With OFR2, we obtain for Be3ZnTe4 (space group P-43m) an E_mix (ref. ZnTe and BeTe, both F-43m) of 14.48 meV/atom.